Computed values

rev-vdW-DF2 run on CH2 adsorbate on Ru(0001) predosed with 0.6 p-cymene per square nanometre, 1.59 nm² cell, cymene: p-cymene (remark: this method missed its lab check on clean surfaces) finished: formation energy w.r.t. CH4(g) + H2(g) = 0.47 eV